Calculated properties

When ordered Hf0.5Ti0.5Au in C2/m (under uniaxial strain of +3.6% in the [100] direction) is calculated with PBEsol+DMFT, the computed energy band gap is 0.00 eV. We ran DFT (PBEsol) on Ca4Au2Se in P21/m and found that its cell volume per atom is 28.5 Å3/atom. When Tl2PdHg2Cl8 in C2/m is calculated with DFT-LDA, the computed minimum vertical band gap is 1.522 eV. We ran r2SCAN+D3(BJ) on C3H3N3S3 in P-1 (pressurized to 1 GPa) (remark: without LO-TO splitting) and found that its highest-frequency Γ mode without LO–TO splitting is 3337 cm⁻¹. When Ba2MgAgAl4 in C2/m (under uniaxial strain of +0.8% in the [010] direction) is calculated with PET-OMat-S (machine-learned potential), the cell volume per atom is 28.7 Å3/atom. When cinnabar (HgS) in P3221 is calculated with optPBE-vdW, the directionally averaged hole effective mass (harmonic mean) is 1.448 mₑ. When Ti3Sn in Pm-3m (-1.2% biaxial strain in the (110) plane) is calculated with rev-vdW-DF2 (remark: doubtful), the average v_F is 1.884 10⁵ m/s. We ran rev-vdW-DF2 on WTa3S7Te in Pm and found that its density of states within about 0.4 eV of the Fermi energy is 0.586 states/eV per atom. We ran DFT (PBEsol) on GeMn2F6 in P-31m and found that its magnetization M is 1.11 μB per atom. When MgPtGa in P63/mmc is calculated with DFT (PBEsol), the reflectance at 589 nm is 69.61 %, the refractive index at 589 nm is 1.417, the imaginary part of the refractive index at 589 nm is 3.579, the refractive index at 193 nm is 1.588 and the imaginary part of the refractive index at 193 nm is 1.685. We ran HSE06 hybrid DFT on AuSnSb in P3m1 (remark: doubtful: it includes the strain energy of another functional's geometry) and found that its formation enthalpy is -0.03 eV per atom. We ran DFT (PBEsol) on ordered Ta0.5Nb0.5O2 in Pmn21 and found that its formation enthalpy is -2.68 eV per atom.